First-principles data

formula	system	theory	remark	result
amorphous In-Ga-O with In:Ga = 2:1	O atom (bonded to 3 In and 1 Ga; 3.60 Å from the defect) at interstitial H (charge -1; as H on metal; nearest metals In at 1.8 Å, In at 2.2 Å, Ga at 2.3 Å, In at 2.6 Å and Ga at 3.5 Å)	r2SCAN	not checked against measurements; a learned potential made the glass; usually not the lowest form at this charge; without the cell's charged background, about 0.2 eV higher per unit of positive charge; with the core hole its sign may differ	ΔEB(O 1s, initial state) with respect to the pristine-film O average 0.02 eV; O 1s binding energy shift without final-state effects, relative to the same atom in the absence of the defect -0.04 eV
aqueous conversion of [Ru(NH2OH)2(H2O)4]³⁺ (octahedral, doublet, ligand bound by 1 O on N and 1 amine N, protonated at O on N and amine N) to [Ru(NH2OH)2(H2O)4]³⁺ (octahedral, doublet, ligand bound by 2 O on N, protonated at amine N ×2)	ligand, in any protonation state: hydroxylamine	ωB97M-V/SMD//B3LYP-D4 with no outer waters	not checked against measurements	standard Gibbs energy change (ΔG°, 25 °C) 3.8 kJ/mol
Al2O3(0001) (α phase, clean surface)	C atom (bonded to 3 H and N; one of 4 alike) of intact adsorbed Zr(NEtMe)4, coverage 0.73 × 10¹⁴ cm⁻²	PBEsol ΔSCF on r2SCAN+rVV10 geometries	not checked against measurements	C 1s binding energy minus that of C bonded to 3 H and N in gas-phase Zr(NEtMe)4 -0.23 eV
interstitial H near the interfaces of the Hf0.5Zr0.5O2/SiO2 stack on Si(001)	1.0 Å into the Si from interface 1, the upper (001) face of Si against SiO2, bonded to 2 Si at charge +1, bonded to 1 Si at charge -1, Fermi level at the VBM of Si, against H2 molecules	HISS	one site in one model; a lower state of another sort isn't counted; not checked against measurements	E_form(q = 0) 1.68 eV